Crystal & Space group & Method & Remark & Largest site-resolved magnetic moment [μB] & Saturation magnetisation μ_0M_s [T] & Energy advantage of parallel spin alignment over the best alternative arrangement [meV per magnetic atom] \\
\hline
Mn$_{3}$GeO$_{5}$ & P$\bar{3}$1m & r²SCAN+U & - & 4.22 & 0.00 & -52.1 \\
RbMn3O6 & C2/c & r²SCAN+rVV10 & the magnetic order is undecided & 3.14 & 0.16 & -41 \\
MoF$_{4}$ & Fmmm & r²SCAN+U & - & 1.03 & 0.00 & -46 \\
RbInCrSe$_{3}$ & C2/m & r²SCAN+rVV10 & - & 2.99 & 0.00 & -3 \\